Formula & Method & Remark & Result \\
\hline
Zr$_{33.33}$O$_{66.67}$ glass & r2SCAN+rVV10 & a learned potential made the glass & ρ 5.51 g/cm3 \\
71SiO$_2$–19.4K$_2$O–9.7P$_2$O$_5$ glass (mol%) & r2SCAN+rVV10 & a learned potential made the glass & mass density (ρ) 2.35 g/cm3 \\